According to HSE, Sn$_3$GeS$_8$ (P1) has a calculated E$_g$ of 2.73 eV.
According to AM05, NbTiCN (P-6m2) (on the lattice of NbMoCN) has a calculated E$_g$ of 0.00 eV.
According to GGA-PBEsol, copper oxide (CuO) (P4$_2$/mmc) ((100) biaxial strain, ε = +1.5%) has a calculated E$_g$ of 0.00 eV.
At the HSE12s level, CsGaC2S6 (R-3) shows a calculated E$_g$ of 1.49 eV.
At the HSEsol level, the Ca-Y-Ir-Rh compound CaYIrRh$_3$ (R3m) (+1.2% [0001]/[1$\bar{1}$00] shear strain) shows a calculated E$_g$ of 0.00 eV.
According to HSE, TiIrRhIn (I-4m2) (-0.5% biaxial strain in the (001) plane) has a calculated E$_g$ of 0.00 eV.
According to r2SCAN+D3(BJ)-ATM, calcium bismuth oxide (CaBiO$_3$) (R3) has a calculated E$_g$ of 2.29 eV.
According to HSE, TiVCN (R$\bar{3}$m) has a calculated E$_g$ of 0.00 eV.
According to WC, tin silicide (SnSi$_3$) (Pmmn) has a calculated E$_g$ of 0.22 eV.
According to AM05, lead cadmium tin selenide (PbCdSn$_2$Se$_4$) (C2/m) has a calculated E$_g$ of 0.32 eV.
At the DD-RSH-CAM+SOC level, LuBrI$_2$ (P2$_1$/m) shows a calculated E$_g$ of 4.03 eV.
At the evGW0@r2SCAN level, Cd3Be3Se5Te (P3m1) shows a calculated E$_g$ of 2.28 eV.